Computed values

With r²SCAN+D3, we obtain for RbOH·2H₂O (P4mm) a calculated min. direct gap of 5.50 eV.